Computed values

Task: estimate the PBEsol result for cubic ZrRuCoAl (F4̄3m).
Answer: stiffness matrix element C44 93.94 GPa, polycrystalline Poisson's ratio ν (Hill average) 0.285, aggregate compressional wave velocity VP 6.354 km s⁻¹, vt (polycrystal) 3.482 km s⁻¹ and Debye characteristic temperature from elastic data 476.3 K

Q: What does r²SCAN give for rhombohedral PtNi₂Si₄ (R3̄m)?
A: The heat of formation is -0.49 eV atom⁻¹.

Q: What does PBEsol give for tetragonal CaSnTe₂ (P4/mmm) ((001) in-plane biaxial strain of -1.5%)?
A: The E(ε) − E(0) is 5.877 meV/atom and the mean in-plane stress σ∥ (positive = tensile) is -2.014 GPa.

Q: What does r²SCAN give for LiAgS (F-43m) (on the lattice of LiAgSe)?
A: The ⟨dNN⟩ is 2.692 angstrom and the mean bond length between the S site and its 8 nearest neighbours is 2.692 angstrom.

Q: What does PET-MAD-S 1.6 (machine-learned potential) give for rhombohedral Zr₂InC (R3m)?
A: The Hill shear modulus is 65.92 GPa, the VRH-averaged elastic modulus E is 163.3 GPa, the stiffness matrix element C11 is 221.0 GPa, the stiffness matrix element C12 is 62.54 GPa, the stiffness matrix element C13 is 48.56 GPa and the stiffness matrix element C33 is 181.6 GPa.

Task: estimate the HSE06 result for tetragonal Sc₂HfCu (P4/mmm) (ε = +1% along [001], all other strain components zero) (remark: without LO-TO splitting).
Answer: top zone-centre optical mode 178 cm-1

Task: estimate the vdW-DF3-opt2 result for 3R-NbS₂ (shear strain of +1.5% between the [112̄0] and [11̄00] directions).
Answer: near-Fermi-level density of states (DOS, window half-width ≈ 0.2 eV) 0.932 states/eV per atom, average band velocity magnitude at EF 2.290 10⁵ m/s, E(ε) − E(0) 0.773 meV/atom and shearing stress 0.867 GPa

Q: What does r²SCAN give for cubic NiAl (P2₁3) (remark: without LO-TO splitting)?
A: The top zone-centre optical mode is 402 cm-1.

Q: What does PET-OMAD-S (machine-learned potential) give for In5N2PAs2 (R3m) (+1.6% biaxial strain in the (0001) plane)?
A: The volume per atom is 22.6 Å³ per atom.

Q: What does r²SCAN give for RhPSe (P213)?
A: The heat of formation is -0.74 eV atom⁻¹.

Q: What does PBEsol give for Ba2CuO3 (Immm)?
A: The near-Fermi-level density of states (DOS, window half-width ≈ 0.2 eV) is 0.117 states/eV per atom, the Hill shear modulus is 41.34 GPa, the VRH-averaged elastic modulus E is 108.1 GPa, the polycrystalline Poisson's ratio ν (Hill average) is 0.308, the aggregate compressional wave velocity VP is 4.802 km s⁻¹ and the vt (polycrystal) is 2.531 km s⁻¹.

Q: What does MACE-MPA-0 (machine-learned potential) give for InSbNAs (R3m)?
A: The heat of formation is 0.29 eV atom⁻¹.

Task: estimate the HSE06 result for tetragonal ZnAl₂SiP₄ (I4̄2m) (same cell size and shape as ZnGa₂SiP₄).
Answer: ⟨dNN⟩ 2.297 angstrom and mean bond length between the Al site and its 4 nearest neighbours 2.360 angstrom

Task: estimate the PET-MAD-S 1.6 (machine-learned potential) result for Sr2AgAs (Fm-3m).
Answer: volume per atom 28.2 Å³ per atom

Q: What does HSE06 give for cubic CuInC₄N₄ (P4̄3m)?
A: The calculated Eg is 4.67 eV.

Q: What does rSCAN give for orthorhombic Ba₂SrY (Cmmm)?
A: The near-Fermi-level density of states (DOS, window half-width ≈ 0.2 eV) is 1.252 states/eV per atom and the average band velocity magnitude at EF is 2.376 10⁵ m/s.

Task: estimate the HSE06 result for tetragonal TlBiF₄ (P4/mmm).
Answer: heat of formation -2.24 eV atom⁻¹

Task: estimate the HISS result for ZnPb3S2Se2 (Pmm2).
Answer: electron effective mass m* 0.15 mₑ

Q: What does WC give for LaYGeSe (R3m) (remark: doubtful: it includes the strain energy of another functional's geometry)?
A: The heat of formation is -1.44 eV atom⁻¹.

Task: estimate the PBEsol result for tetragonal RbLiCdS₂ (I4̄m2).
Answer: orientationally averaged electronic relative permittivity εr,∞ 4.619, directionally averaged long-wavelength refractive index 2.149 and birefringence (ne − no) -0.158

Task: estimate the LDA result for Ag2HgGeSSe3 (Cm) (+1% biaxial strain in the (001) plane).
Answer: volume per atom 24.3 Å³ per atom

Q: What does PBEsol give for In3GaAl2Sb6 (P-4m2)?
A: The bulk modulus is 48 GPa.

Task: estimate the WC result for monoclinic Ca₃NbO₄ (P2/c) (same cell size and shape as Ca₃VO₄).
Answer: near-Fermi-level density of states (DOS, window half-width ≈ 0.4 eV) 0.204 states/eV per atom

Q: What does optB86b-vdW give for monoclinic LaAl₂In₃Te₆ (Cm) (remark: doubtful: it includes the strain energy of another functional's geometry)?
A: The mixing energy relative to LaInTe₂ and AlInTe₂ in the R3m structure is 44.75 meV/atom.

Q: What does r²SCAN give for orthorhombic In₅As₂Sb₃ (Imm2) ((001) in-plane biaxial strain of -4.5%)?
A: The E(ε) − E(0) is 30.63 meV/atom and the mean in-plane stress σ∥ (positive = tensile) is -3.539 GPa.

Q: What does HSE06 give for rhombohedral WCu₅ (R32)?
A: The stiffness matrix element C13 is 87.57 GPa, the stiffness matrix element C33 is 254.6 GPa, the stiffness matrix element C44 is 33.06 GPa, the largest single-site spin moment (m_max) is 1.164 μ_B, the polycrystalline Poisson's ratio ν (Hill average) is 0.355 and the aggregate compressional wave velocity VP is 4.458 km s⁻¹.

Task: estimate the rev-vdW-DF2 result for monoclinic PdPtAuCu₂ (Cm).
Answer: volume per atom 14.5 Å³ per atom

Task: estimate the r²SCAN result for Zn2GeSiSb2As2 (C2).
Answer: average distance d_avg from As to the 4 nearest atoms 2.468 angstrom and average distance d_avg from Sb to the 4 nearest atoms 2.596 angstrom

Task: estimate the r²SCAN result for orthorhombic CaIn₂Te₄ (Cccm).
Answer: heat of formation -0.83 eV atom⁻¹

Task: estimate the PET-MAD-S 1.6 (machine-learned potential) result for trigonal Ga₆As₅Sb (P3m1).
Answer: heat of formation -0.38 eV atom⁻¹

Q: What does r²SCAN give for monoclinic Sr₂CdI₆ (C2/m)?
A: The electron effective mass m* is 0.43 mₑ.

Task: estimate the PET-OMat-S (machine-learned potential) result for trigonal TiMoSi₂C₄ (P3m1) (under an applied pressure of 16 GPa).
Answer: lowest zone-center optical phonon frequency (negative if imaginary) 66.76 cm-1